Calculated properties

TeO3, Cl substituting for O in a sheet, 1 in 24
functional: r2SCAN+D3(BJ)
ΔE_sub: 1.99 eV

trigonal titanium hafnium niobium carbide (TiHf₄NbC₆) in P3m1, #156, W_Hf defect (site 1 of 4), 1 of 16 replaced
functional: MACE-MPA-0 (machine-learned potential)
ΔE_sub: 1.84 eV

delafossite CuScO₂ in R-3m, #166, Ta_Cu defect, 1 of 7 replaced
functional: HSE06
remark: doubtful: it includes the strain energy of another functional's geometry
ΔE_sub: 1.89 eV

cubic Cu₃AsS₄ in P-43m, #215, Mo_Cu defect, 1 of 12 replaced
functional: LDA
remark: doubtful: it includes the strain energy of another functional's geometry
ΔE_sub: 0.17 eV

hexagonal lanthanum iridium germanide (La₂IrGe₃) in P6/mmm, #191, Pd_Ir defect, 1 of 4 replaced
functional: HSE06
ΔE_sub: -0.58 eV

trigonal hafnium molybdenum arsenide (HfMoAs) in P31m, #157, Ga_As defect (9-fold site), 1 of 9 replaced
functional: r2SCAN
ΔE_sub: 1.34 eV

Sc2AsSb in P63/mmc, Bi substituting for Sb, 1 in 8
functional: BEEF-vdW
remark: doubtful: it includes the strain energy of another functional's geometry
ΔE_sub: 0.60 eV

orthorhombic hafnium tungsten silicide (HfWSi) in Pnma, #62, In_Si defect, 1 of 8 replaced
functional: r2SCAN+rVV10
remark: doubtful: it includes the strain energy of another functional's geometry
ΔE_sub: 2.60 eV

tetragonal intermetallic VRh₂Ga in P4/mmm, #123, Au_Rh defect, 1 of 16 replaced
functional: MS-B86bl
remark: doubtful: it includes the strain energy of another functional's geometry
ΔE_sub: 0.87 eV

TiGeO4 in Pmmm, Hf substituting for Ti (site 1 of 2), 1 in 8
functional: PBEsol
ΔE_sub: -0.58 eV

cubic intermetallic Ti₆Rh₇Al₁₆ in Fm-3m, #225, Pt_Rh defect (site 1 of 2), 1 of 7 replaced
functional: PBEsol
ΔE_sub: -0.46 eV

Hf4ZrS5Se5 in Cm, Bi substituting for Se (site 5 of 5), 1 in 10
functional: LDA
remark: doubtful: it includes the strain energy of another functional's geometry
ΔE_sub: 2.44 eV

SrPd6Sb4 in P-6m2, Y substituting for Sr, 1 in 6
functional: PBEsol
ΔE_sub: -0.05 eV

monoclinic LaVO₄ (lanthanum vanadate) in P2₁/c, #14, Nb_V defect, 1 of 4 replaced
functional: r2SCAN+rVV10
ΔE_sub: -0.15 eV

orthorhombic intermetallic CsRbMgSn in Amm2, #38, P_Sn defect (site 1 of 2), 1 of 8 replaced
functional: r2SCAN
remark: doubtful
ΔE_sub: -0.41 eV

tetragonal palladium nickel germanide (PdNiGe) in P4/nmm, #129, Bi_Pd defect, 1 of 8 replaced
functional: MS-B86bl
remark: doubtful: it includes the strain energy of another functional's geometry
ΔE_sub: 3.75 eV

cubic intermetallic V₇Ni in Im-3m, #229, Cu_Ni defect, 1 of 4 replaced
functional: rev-vdW-DF2
remark: doubtful: it includes the strain energy of another functional's geometry
ΔE_sub: 0.82 eV

SrLaCu2As2 in P-3m1, Sc substituting for Sr, 1 in 4
functional: BLYP
remark: doubtful: it includes the strain energy of another functional's geometry
ΔE_sub: 1.50 eV

tetragonal magnesium titanium nickel antimonide (MgTiNi₂Sb₂) in I-42d, #122, Cu_Ni defect, 1 of 8 replaced
functional: r2SCAN+rVV10
ΔE_sub: 1.37 eV

stannite-type CZTS, Ge_Zn defect, 1 of 4 replaced
functional: r2SCAN+rVV10
ΔE_sub: 2.54 eV

InSe in Pmmn, Pb substituting for In (6-fold site), 1 in 12
functional: LDA
remark: doubtful: it includes the strain energy of another functional's geometry
ΔE_sub: 0.06 eV

cubic double perovskite strontium aluminum tantalate, As_O defect, 1 of 24 replaced
functional: MACE-MPA-0 (machine-learned potential)
ΔE_sub: 8.81 eV

monoclinic GaBaP₂O₈ in C2/m, #12, C_P defect, 1 of 8 replaced
functional: HSE06
remark: doubtful: it includes the strain energy of another functional's geometry
ΔE_sub: 6.93 eV

tetragonal intermetallic Sc₂VNi₉ in P4/mmm, #123, Cr_V defect, 1 of 4 replaced
functional: SevenNet-0 (machine-learned potential)
ΔE_sub: 0.44 eV

cubic BaFeO3 in Pm-3m, Sn substituting for Fe, 1 in 8
functional: PBEsol
remark: doubtful
ΔE_sub: -0.82 eV

Sr2AgGeSi2 in Fmmm, C substituting for Si, 1 in 8
functional: PBEsol
ΔE_sub: 2.53 eV

trigonal intermetallic WMoCu₂Al₈ in P312, #149, Zn_Al defect (next to 6 Al, 3 Cu and 3 W), 1 of 24 replaced
functional: r2SCAN+SOC
ΔE_sub: 0.49 eV

monoclinic scandium palladium silver oxide (Sc₃PdAg₃O₈) in C2/m, #12, Hg_Ag defect (site 2 of 2), 1 of 6 replaced
functional: r2SCAN
ΔE_sub: 0.40 eV

Mg2CdS2Se in Cmc21, Au substituting for Mg, 1 in 12
functional: LDA
remark: doubtful: it includes the strain energy of another functional's geometry
ΔE_sub: 4.08 eV

hexagonal intermetallic BaNi₂Al₉ in P6/mmm, #191, Ag_Ni defect, 1 of 4 replaced
functional: TM
remark: doubtful: it includes the strain energy of another functional's geometry
ΔE_sub: 2.77 eV

La2Pt2Pd4B in I4/mmm, Ni substituting for Pt, 1 in 8
functional: HSE06
ΔE_sub: 1.45 eV

trigonal AlInAsSb in P3m1, #156, Mg_In defect (next to 1 As and 3 Sb), 1 of 8 replaced
functional: PET-OMat-S (machine-learned potential)
ΔE_sub: -0.18 eV